β-Ga2O3 (C2/m) with 8.33% V occupancy of the Ga sublattice (N_V = 3.2×10²¹ cm⁻³), periodic array of neutral dopants, site beside 6 O, at the undoped r2SCAN lattice, no spin-orbit coupling
functional: LAK on r2SCAN geometries
remark: not checked against measurements
calculated center energy of the second-lowest majority-spin in-gap band relative to E_v: 2.26 eV
calculated bottom of the second-lowest in-gap impurity band in the majority-spin channel, referenced to the valence band maximum: 2.22 eV
calculated top of the second-lowest majority-spin impurity band in the gap above the valence band edge: 2.32 eV
occupation fraction of the 2nd-lowest majority-spin gap-state band: 100 %
V weight of the second-lowest majority-spin in-gap impurity band: 85 %
fraction of the second-lowest majority-spin in-gap impurity band localized on the neighbors of V: 10 %

H12Si108 model of a-Si:H with 10% H, one Kr atom, at one cell's lowest site, centred 2.16 Å from the nearest atom of the undisturbed glass, closest contact Kr to H 2.54 Å
functional: rev-vdW-DF2 on r2SCAN+rVV10 geometries
remark: not checked against measurements; a learned potential made the glass
incorporation energy relative to the isolated gas species (negative if bound): 0.30 eV

monoclinic HfO2 (P21/c), Al on Hf's site next to Ti on Hf's site, charge 0, spin 1/2, about C1 symmetry, nucleus: O with 1 Ti at 1.89 Å and 2 Hf at 2.12 to 2.21 Å, 2.65 Å from the atom with the most spin
functional: PBEsol on HSE06 geometries
remark: a lower, rearranged state exists; the sign means little, as η is near 1
eQV_zz/h at the ¹⁷O nucleus: 1.78 MHz

SiH3Br(ads) → SiH2Br(ads) + H(ads) on tetragonal MoSi2(110) (Mo/Si termination)
functional: harmonic transition-state theory on rev-vdW-DF2
remark: this method missed its lab check on barriers; it probably has a faster way to split; the saddle is mainly another motion than the bond's breaking; further bonds break past the saddle
log₁₀ of the forward rate constant k_f (s⁻¹) at 200 °C: 8.5
log₁₀ of the forward rate constant k_f (s⁻¹) at 300 °C: 9.3
log₁₀ of the forward rate constant k_f (s⁻¹) at 400 °C: 9.9
log10 of the reverse reaction rate per site in s⁻¹ at unit coverages and 300 °C: 9.1
log10 of the reactive uptake coefficient per gas-surface collision at T = 300 °C: 0.0

GaN(0001) partially Cl-terminated, 3 Cl to every 4 top-layer Ga, one impact of a neutral 5 eV H atom, incident along the normal, aimed at a point 0.1 Å from the highest Ga atom, on a line that passes 1.78 Å from Cl 1.8 Å above the top and 1.85 Å from Cl 1.8 Å above the top, slab at 0 K, depths below the host's highest atom, negative above it
functional: r2SCAN molecular dynamics
remark: one trajectory, not a mean
potential energy change at 68.7 fs: 0.27 eV

bare β-Ga2O3(010), Cl atom (bonded to Si, and to Ga of the surface) of intact adsorbed SiMe3Cl, coverage 0.73 per nm²
functional: PBEsol ΔSCF on r2SCAN+rVV10 geometries
remark: not checked against measurements; the surface is metastable, as it has a lower form; at best metastable, as a reacted form is lower
Cl 2p3/2 XPS chemical shift from Cl bound to Si in gas-phase chlorotrimethylsilane (TMSCl): 0.91 eV

TiN(111), with a full layer of NH in the places of the next N, Cl atom (bonded to Al; accepting 2 H bonds from N) of intact adsorbed AlMe2Cl, coverage 1.08 per nm²
functional: PBEsol ΔSCF on r2SCAN+rVV10 geometries
remark: its lab check passed, but had no case like this; an idealized termination; a bond of the surface opens; the hole is probably overscreened in this small cell
Cl 2p3/2 BE (vs. E_F, one-point calibration to experiment): 198.82 eV

Mg- and W-codoped o-Hf0.5Zr0.5O2 (Pca2₁), Mg at 3.12% and W at 3.12% of the cation sublattice, stress-free, one quasi-random Hf15Zr15MgWO64 cell, uniform polarization reversal with the polar and spacer layers swapping roles
functional: LDA
remark: not checked against measurements; the band's highest image may be no saddle; another path to the same state is lower
switching barrier E_b: 124.1 meV per formula unit

HBr adsorbed on α-quartz SiO2(10-10) with 7.6 vicinal silanols per nm², coverage 0.76 per nm², intact
functional: r2SCAN+rVV10
sum of the net atomic Bader charges over the adsorbate: -0.01 e
adsorption-induced change in vacuum level, ΔE_vac: 0.13 eV

pristine Cu(111), ordered monolayer of the alcohol C10H5F17O (R-OH → RO* + ½ H2, R = 1H,1H,2H,2H-perfluorodecyl)
functional: optB88-vdW on rev-vdW-DF2 geometries
remark: not checked against measurements; a small difference, which magnifies errors
reaction energy ΔE_r per molecule inserted into the monolayer (from 2.60 to 3.04 molecules/nm², negative if downhill): -2.7 eV
reaction energy ΔE_r per molecule inserted into the monolayer (from 3.04 to 3.64 molecules/nm², negative if downhill): -1.1 eV

the product complex of the gas-phase ligand exchange Co(tmeda)Cl2 + AlI3 → Co(tmeda)ClI + AlClI2, quartet; tmeda: tetramethylethylenediamine
functional: ωB97M-V//ωB97X-D3(BJ)
remark: not checked against measurements
enthalpy relative to the separated reactants at 298 K: -160.0 kJ/mol

bixbyite In2O3, Na_In, on the In site with 6 O neighbours at a mean 2.19 Å, net spin 1 μB at charge +1 and 0 μB at charge 0
functional: HSE
remark: the same atoms are lower as another defect; the carrier changes its orbital on the way; the host also self-traps holes; from an extrapolated curve; such barriers missed their lab check, and real ones can be far lower
ΔE_b for hole capture, q = 0 (classical, from potential energy curves along the configuration coordinate): 0.06 eV
Marcus barrier for valence-band hole capture by the 0 charge state: 0.08 eV

regular Si atom (as a self-trapping site) near the interface of La-doped HfO2/SiO2 on Si(001), 0.6 Å into the amorphous HfO2 from interface 2, the first interface of SiO2 with HfO2, at a site bonded to 4 O, Fermi level at the VBM of Si
functional: r²SCAN
remark: one site in one model; not checked against measurements
formation energy relative to the as-built neutral site at charge 0: 0.00 eV

NiSi2 (Fm-3m, No. 225), Ge on Si's site near Si on Ni's site
functional: GGA-PBEsol
remark: not checked against measurements; the real crystal may never be dilute in its defects
E_f − E_f(Ge_Ni): -0.60 eV

low-density a-InGaZnO4 (4.75 g/cm³) with interstitial F, at a site where it rests at charge -1 as a fluoride ion, with F bonded to Zn at 1.93 Å, In at 2.25 Å, Fermi level at the conduction band minimum, against ½F2
functional: r²SCAN
remark: a learned potential made the glass; not checked against measurements; one site in one model
formation energy in charge state -1: -3.68 eV

amorphous In-Ga-Zn oxide (In:Ga:Zn = 3:1:1), Zn atom (bonded to 4 O; 3.05 Å from the defect) at an O vacancy (charge +2; the missing O was bonded to 3 In; nearest metals In at 2.4 Å, In at 2.5 Å, In at 3.0 Å, Zn at 3.1 Å and In at 3.2 Å)
functional: r²SCAN
remark: such values missed their lab check; a learned potential made the glass
QCC C_Q for Zn-67: -27.1 MHz
electric field gradient asymmetry parameter: 0.72

HF-induced Si-H bond rupture in the SiH2(GeH3)-H cluster of SiGe, with H3O⁺, in water, 3 further explicit waters, etchant at 1 mol/L, its parts already together, direct path with no adduct
functional: DLPNO-CCSD(T)/CBS//B3LYP-D4 plus ωB97M-V/SMD solvation
remark: this method missed its lab check
overall free-energy barrier ΔG‡ (25 °C, largest climb from the reactants or any earlier minimum): 108.0 kJ/mol
base-10 logarithm of the per-bond Eyring rate in s⁻¹ at 25 °C and a pre-associated etchant concentration of 1 mol L⁻¹: -6.1

complexation reaction [TeO(OH)2(H2O)] + C6H8O7 ⇌ [Te(C6H6O7)(OH)2(H2O)] + H2O in aqueous medium, ligand, in any protonation state: citrate
functional: PBE0-D3(BJ)/SMD//B3LYP-D4 with no outer waters
remark: not checked against measurements, and ωB97M-V/SMD's mean absolute error on binding constants is 9.3 log units
decimal logarithm of the equilibrium constant K at 25 °C: 5.6

rocksalt MgO, V_O, net spin 0 μB at charge +2 and 1 μB at charge +1
functional: r2SCAN + one-dimensional multiphonon theory with HSE06 coupling
remark: other routes probably dominate; such values missed their lab check badly, and real capture can be far faster
direct NMP electron capture cross section, 300 K, charge state +2: 3.1e-23 cm²
direct non-radiative multiphonon capture cross-section for holes at 300 K, defect initially in charge state +1: 5.4e-22 cm²

Pbcn HfO2 with 3.12% of the O sites vacant (uncompensated), clamped to the polar phase's (001) plane at -2% biaxial strain, in its own lowest orientation, Hf32O62 cell
functional: r²SCAN
remark: not checked against measurements
pseudocubic short-axis length: 4.927 angstrom
middle pseudocubic lattice parameter: 5.140 angstrom
largest of the three pseudocubic cell lengths: 5.722 angstrom

a-InZnO (In:Zn = 5:1), O atom (bonded to 4 In; 2.74 Å from the defect) at interstitial H (charge +1; as a hydroxyl; nearest metals Zn at 2.5 Å, Zn at 2.5 Å, In at 2.7 Å, In at 2.7 Å and In at 2.8 Å)
functional: LAK on r2SCAN geometries
remark: such values missed their lab check; a learned potential made the glass
nuclear quadrupole coupling constant C_Q of ¹⁷O: -1.15 MHz

IrSi (Pnma), Nb migration by the vacancy mechanism, on Ir's site, paired with a vacancy of Ir, axes b < a < c
functional: r²SCAN
Bader charge on Nb at the saddle point: 1.08 e
μ(Nb) at the transition state: 0 μ_B
saddle-point relaxation volume: 5.5 Å^3
shortest Nb-Si interatomic distance at the saddle point: 2.52 angstrom
shortest Nb-Ir interatomic distance at the saddle point: 2.86 angstrom

hydroxylated monoclinic ZrO2(-111), with 4.5 bridging OH per nm², surface Zr atom (bonded to 6 O, and to N of the adsorbate; 1.1 Å below the adsorbate-free surface's top heavy atom) beside the adsorbed product of the step O-H* + Ta(NtBu)(NEt2)3 → O-Ta(NtBu)(NEt2)2* + HNEt2, coverage 0.75 per nm²
functional: PBEsol ΔSCF on r2SCAN+rVV10 geometries
remark: its lab check passed, but had no case like this; the product may have lower forms; less sure for a transition metal in a compound
Zr 3d5/2 binding energy shift relative to the substrate peak: -0.01 eV

Ni3Si (Pm-3m, No. 221), Os diffusion via vacancies, on Ni's site, paired with a vacancy of Ni
functional: r²SCAN
Bader charge on Os at the saddle point: -0.92 e
μ(Os) at the transition state: 0 μ_B
saddle-point relaxation volume: 2.5 Å^3
shortest Os-Si interatomic distance at the saddle point: 2.30 angstrom
shortest Os-Ni interatomic distance at the saddle point: 2.45 angstrom